With PBEsol on r2SCAN+rVV10 geometries, we obtain for a t-ZrO₂ (112) slab in vacuum (P42/nmc, 8 cation layers) (O exchanged for NH on both surfaces at 3 per 37 Å² each, indexed to lattice parameters 3.6, 3.6 and 5.2 Å) (remark: not checked against measurements; sensitive to the arrangement of H) a magnitude of the vacuum-level offset between the two faces of 0.00 eV.
Calculations on a freestanding (101)-oriented rutile GeO₂ (P42/mnm) film 6 cation layers thick (2×1 slab model with a 46 Å² cross section, 1 H₂O added to each of its two faces) with r2SCAN on r2SCAN+rVV10 geometries (remark: not checked against measurements; sensitive to the arrangement of H) yield a magnitude of the vacuum-level offset between the two faces of 0.00 eV.
Calculations on a free-standing (100) film of 6 cation layers cut from antipolar orthorhombic (Pbca) HfO2 (indexed on a 10.0 × 5.2 × 5.0 Å cell, with 1 HF taken up on each face per 26 Å² cell) with r2SCAN on r2SCAN+rVV10 geometries (remark: not checked against measurements; sensitive to the arrangement of H) yield a magnitude of the vacuum-level offset between the two faces of 0.00 eV.
Calculations on a freestanding (110)-oriented rutile SnO₂ (P42/mnm) film 4 cation layers thick (2×1 supercell, 2 × (NH substituted for O) per 43 Å² cell on each surface) with r2SCAN on r2SCAN+rVV10 geometries (remark: not checked against measurements; sensitive to the arrangement of H) yield a magnitude of the vacuum-level offset between the two faces of 0.00 eV.
Calculations on a theta-Al₂O₃ (100) slab model (space group C2/m, 6 cation layers, no substrate) (indexed on a 11.8 × 2.9 × 5.6 Å cell, 2×1 cell, with 2 × (O replaced by NH) on each face per 33 Å² cell) with r2SCAN on r2SCAN+rVV10 geometries (remark: not checked against measurements; sensitive to the arrangement of H) yield a magnitude of the vacuum-level offset between the two faces of 0.00 eV.
With r2SCAN+rVV10, we obtain for a free-standing (010) film of 10 cation layers cut from β (C2/m) Ga2O3 (indexed on a 12.2 × 3.0 × 5.8 Å cell, with 3 HCl taken up on each face per 69 Å² cell) (remark: not checked against measurements; sensitive to the arrangement of H) a magnitude of the vacuum-level offset between the two faces of 0.38 eV.
With r2SCAN on r2SCAN+rVV10 geometries, we obtain for a free-standing (110) film of 4 cation layers cut from rutile (P42/mnm) TiO2 (2×1 cell, with 2 H2O taken up on each face per 38 Å² cell) (remark: not checked against measurements; sensitive to the arrangement of H) a magnitude of the vacuum-level offset between the two faces of 0.00 eV.
Calculations on a free-standing (211) film of 5 cation layers cut from antipolar orthorhombic (Pbca) Hf0.5Zr0.5O2 (indexed on a 10.0 × 5.2 × 5.1 Å cell, Hf and Zr in alternate planes, with 8 H2O taken up on each face per 90 Å² cell) with PBEsol on r2SCAN+rVV10 geometries (remark: not checked against measurements; some molecules are loosely bound and turn easily; sensitive to the arrangement of H) yield a magnitude of the vacuum-level offset between the two faces of 0.20 eV.
Calculations on a wurtzite AlN (101̄0) slab model (space group P63mc, 6 cation layers, no substrate) (2×1 slab model with a 31 Å² cross section, 2 HCl added to each of its two faces) with PBEsol on r2SCAN+rVV10 geometries (remark: not checked against measurements; sensitive to the arrangement of H) yield a magnitude of the vacuum-level offset between the two faces of 0.00 eV.
With PBEsol on r2SCAN+rVV10 geometries, we obtain for a freestanding (110)-oriented cubic fluorite CeO₂ (Fm-3m) film 8 cation layers thick (after adsorption of 2 HF per 42 Å² on each of the two surfaces) (remark: not checked against measurements; sensitive to the arrangement of H) a magnitude of the vacuum-level offset between the two faces of 1.80 eV.
With r2SCAN on r2SCAN+rVV10 geometries, we obtain for a free-standing (10-10) film of 6 cation layers cut from wurtzite (P63mc) ZnO (2×1 cell, with 2 HF taken up on each face per 34 Å² cell) (remark: not checked against measurements; sensitive to the arrangement of H) a magnitude of the vacuum-level offset between the two faces of 0.01 eV.